We ran PBEsol+DMFT on a neutral H interstitial in Sr2FePbO6 (space group P21/c) (40-atom cell) (remark: not the ground state) and found that its maximum PM-phase persistent d-shell moment is 4.282 μ_B and its maximum equal-time d-shell moment is 4.368 μ_B.

We ran PBEsol+DMFT on a Ca dopant on a Ba site in Ba3MnN3 (space group P63/m) (1 of 12 replaced) and found that its maximum PM-phase persistent d-shell moment is 1.603 μ_B and its maximum equal-time d-shell moment is 2.215 μ_B.

When the (11-20) surface of Ni7Cu2 (space group P-31m) (4.3 Å film) is calculated with PBEsol+DMFT, the maximum PM-phase persistent d-shell moment is 0.723 μ_B, the maximum equal-time d-shell moment is 1.030 μ_B and the quasiparticle mass renormalization is 4.027.

We ran PBEsol+DMFT on a Ni dopant on an Ag site (site 2 of 2) in Ag2GaBO4 (space group I-4) (25% Ni doping) and found that its maximum PM-phase persistent d-shell moment is 0.981 μ_B and its maximum equal-time d-shell moment is 1.024 μ_B.